Computed values

[r2SCAN] Al₂Hf₃ in P4₂/mnm, no. 136: enthalpy of formation = -0.4 eV per atom
[HSE06] Ag₃SbO₄ in P4₁22, no. 91: enthalpy of formation = -0.6 eV per atom
[r2SCAN] C11b Pd₂Hf: enthalpy of formation = -0.8 eV per atom
[r²SCAN+rVV10] SnCa₆O₈ in Fm3̄m, no. 225: enthalpy of formation = -3.0 eV per atom
[optB86b-vdW] PdRb₂Cl₃F in Amm2, no. 38: enthalpy of formation = -1.7 eV per atom
[r²SCAN+rVV10] SnHf₂Sb₃ in P2₁/m, no. 11: enthalpy of formation = -0.5 eV per atom
[r2SCAN] lanthanum monogermanide in Cmcm, no. 63: enthalpy of formation = -0.9 eV per atom
[r2SCAN] PbCdY in P6̄2m, no. 189: enthalpy of formation = -0.4 eV per atom
[HSE06] MgBON in Pca2₁, no. 29: enthalpy of formation = -1.8 eV per atom
[r2SCAN] Na2AgSb in Cmcm: enthalpy of formation = -0.5 eV per atom
[HSE06] Cd₂SO₆H₂ in C2/c, no. 15: enthalpy of formation = -1.3 eV per atom
[r2SCAN] YSr₂SbO₆ in Fm3̄m, no. 225: enthalpy of formation = -2.9 eV per atom
[r²SCAN+rVV10] CaCu2S2 in P-3m1: enthalpy of formation = -1.1 eV per atom
[r²SCAN+rVV10] Zr₂Zn₃O₇ in Cmc2₁, no. 36: enthalpy of formation = -2.6 eV per atom
[PBEsol] AlCuSm in P6̄2m, no. 189: enthalpy of formation = -0.4 eV per atom
[r2SCAN] lanthanum gallogermanate in P3, no. 143: enthalpy of formation = -2.6 eV per atom
[HSE06+D3] WBaN₃ in P2₁/c, no. 14: enthalpy of formation = -0.6 eV per atom
[r²SCANh] alpha-copper(II) orthovanadate in P1̄, no. 2: enthalpy of formation = -1.8 eV per atom
[rev-vdW-DF2] NaZnAs in P4/nmm: enthalpy of formation = -0.4 eV per atom
[r2SCAN] TmAcO3 in Pnma: enthalpy of formation = -3.8 eV per atom
[r2SCAN] MnCrB₂ in Amm2, no. 38: enthalpy of formation = -0.4 eV per atom
[PBEsol] TiZrC in Imma, no. 74: enthalpy of formation = -0.7 eV per atom
[r2SCAN] Pd₆Ca₅Ge₆ in Im3̄m, no. 229: enthalpy of formation = -0.8 eV per atom
[r2SCAN] TiNbB in Cmcm: enthalpy of formation = -0.5 eV per atom
[r2SCAN] Zr₂PTe in R3m, no. 160: enthalpy of formation = -1.3 eV per atom
[r2SCAN] Cu4HfSe4 in P-43m: enthalpy of formation = -0.6 eV per atom
[r2SCAN] InMn₇N₂ in P4/mmm, no. 123: enthalpy of formation = -0.3 eV per atom
[r2SCAN] TiScN₂ in P4/mmm, no. 123: enthalpy of formation = -2.0 eV per atom
[HSE06] Sr2Ti3O8 in Cmmm: enthalpy of formation = -3.2 eV per atom
[r2SCAN] Nb₂Ta₄C₅ in C2/m, no. 12: enthalpy of formation = -0.7 eV per atom
[r2SCAN] KBaYB6O12 in R3: enthalpy of formation = -2.9 eV per atom
[r2SCAN] scheelite-type lanthanum arsenate: enthalpy of formation = -2.6 eV per atom; vs lab value: LaAsO4 (P21/c): formation enthalpy = -1556.9 kJ/mol (298 K)